* m-ZrO<sub>2</sub>, nearest-neighbor Cl<sub>O</sub>–Ta<sub>Zr</sub> pair, charge -1, spin 1/2, on the O site with 3 Zr at a mean 2.09 Å, about C1 symmetry, nucleus: Zr with 7 O at 2.07 to 2.30 Å, 3.39 Å from the atom with the most spin: PBEsol on HSE06 geometries (remark: not checked against measurements; this charge is never the stable one) quadrupolar coupling constant of ⁹¹Zr -23.1 MHz
* ordered Hf<sub>0.5</sub>Zr<sub>0.5</sub>O<sub>2</sub> (#7), nearest-neighbor Si<sub>Hf</sub>–V<sub>O</sub> pair, polar orthorhombic phase, Hf and Zr in alternate (001) planes, charge +1, spin 1/2, on the O site with 2 Hf and 2 Zr at a mean 2.19 Å, about C1 symmetry, nucleus: Zr with 6 O at 2.06 to 2.27 Å, 3.4 Å from the atom with the most spin: DD-PBE0 on HSE06 geometries (remark: not checked against measurements; this charge is never the stable one) quadrupolar coupling constant of ⁹¹Zr 48.7 MHz